Simulation summary

crystal & symmetry & case & method & remark & result \\
\hline
orthorhombic ScCuHfS4 & Imma & - & r2SCAN meta-GGA & - & cell parameter a 7.346 Å; b-axis lattice constant 7.346 Å; c 10.39 Å \\
trigonal AsP & P3m1 & neutral point defect V(As), supercell size: 36 atoms, chemical potential limit: As-rich & rVV10 & - & defect formation enthalpy ΔH_f 1.90 eV \\
tetragonal CuNi5Sb2 & I4/mmm & - & SG4 & - & V/N 12.7 Å³ per atom \\
Nb4V2C3 & - & slab cut parallel to the (10-10) plane, ~9 Å slab cut parallel to {11-20} of the hexagonal parent structure, with W occupying the outermost Nb sites & r2SCAN meta-GGA & doubtful & E_vac − E_F 3.82 eV \\